PBEsol gives Cs2Mg2Zn6AsP5 in Fmm2 an orientationally averaged effective hole mass (harmonic average) of 0.350 m0 and a mixing enthalpy with respect to Pmm2 CsMgZn3As3 and Pmm2 CsMgZn3P3 of 5.843 meV atom⁻¹.
r2SCAN+rVV10 gives cubic FeRhPdZn(110) surface in F-43m (6.3 Å thick film) a surface energy σ of 2.09 J m-2.